With DFT-PBE, we obtain for Ni$_{2}$AlAs in Pmc2$_{1}$, #26 a longest Al bond length in the first coordination shell of 2.541 Å.